r2SCAN predicts that YAg2Zn9 intermetallic in No. 166 has a mean Bader atomic volume of yttrium of 15.9 Å3, a mean Bader atomic volume of silver of 19.6 Å3 and a mean Bader atomic volume of zinc of 14.9 Å3. r2SCAN gives La2In2Si (lanthanum indium silicide) in No. 63 a mean Bader atomic volume of lanthanum of 26.1 Å3, a mean Bader atomic volume of indium of 29.1 Å3 and a mean Bader atomic volume of silicon of 31.3 Å3.